Computed values

We ran hybrid DFT (HSE06) on an arsenic interstitial (Asᵢ) in elemental silicon-I (charge 0, spin 1/2, about Cs symmetry, nucleus: Si with 1 As at 2.27 Å and 3 Si at 2.31 to 2.36 Å, 2.27 Å from the atom with the most spin) (remark: the isotropic part lacks core polarization) and found that its isotropic ²⁹Si hyperfine coupling a is 13.6 MHz and its axial ²⁹Si hyperfine coupling b (A∥ = a + 2b) is 0.83 MHz.